First-principles data

crystal & theory & remark & Seebeck coefficient at 300 K [μV/K] \\
\hline
W–Si glass (65 at.% W and 35 at.% Si) & r2SCAN & a learned potential made the glass; not converged & -2.6 \\